With HISS, we obtain for Sb_Ge at a Ge dangling-bond site backed by three Ge atoms near the Ge(001)/GeO₂ interface (1.4 Å into the Ge from interface 2) (remark: one site in one model; not checked against measurements) a passivation reaction energy (negative if exothermic) exchanging atoms with rhombohedral Sb and Ge (Fermi level at mid-gap of Ge) of -0.81 eV.